Computed values

crystal  symmetry  functional  calculated band gap [eV]
GaAsO$_{4}$  I4$_{1}$md  HSE06  2.39